First-principles data

## amorphous indium gallium zinc oxide with an atomic ratio of In:Ga:Zn = 1:4:1, Ga atom (bonded to 5 O; 2.38 Å from the defect) at interstitial H (charge -1; as a hydroxyl; nearest metals Ga at 2.4 Å, Ga at 2.4 Å, Ga at 2.4 Å, Ga at 2.5 Å and Ga at 2.8 Å)
HSE06 on r2SCAN geometries results
remark: such values missed their lab check; a learned potential made the glass; it may ionize in a larger cell; metals trap two of the electrons, and in HSE06 such forms are almost never as stable as charge +1
⁷¹Ga quadrupole coupling C_Q (eQV_zz/h): 21.3 MHz

## amorphous Ga2O3, Ga atom (bonded to 4 O; to 5 O without the defect; 2.45 Å from the defect) at an O vacancy holding one H (charge -1; as H on metal; the missing O was bonded to 3 Ga; nearest metals Ga at 1.6 Å, Ga at 1.9 Å, Ga at 2.4 Å, Ga at 3.2 Å and Ga at 3.5 Å)
r2SCAN results
remark: such values missed their lab check; a learned potential made the glass; metals trap two of the electrons, and in HSE06 such forms are almost never as stable as charge +1
⁷¹Ga quadrupole coupling C_Q (eQV_zz/h): 27.5 MHz
quadrupole asymmetry parameter η: 0.65

## amorphous Ga-Zn oxide (Ga:Zn = 5:1), Ga atom (bonded to 4 O; 3.94 Å from the defect) at interstitial H (charge +1; as a hydroxyl; nearest metals Ga at 2.5 Å, Ga at 2.5 Å, Zn at 2.6 Å, Zn at 2.9 Å and Ga at 3.1 Å)
LAK on r2SCAN geometries results
remark: such values missed their lab check; a learned potential made the glass
⁷¹Ga quadrupole coupling C_Q (eQV_zz/h): 10.3 MHz

## InGaZnO₄ quenched into the amorphous state at 270 K ps⁻¹, Ga atom (bonded to 4 O at 1.78 to 1.92 Å), defect-free, quenched sample 1
r2SCAN results
remark: such values missed their lab check; a learned potential made the glass; the sign means little, as η is near 1
⁷¹Ga quadrupole coupling C_Q (eQV_zz/h): -18.2 MHz
quadrupole asymmetry parameter η: 0.91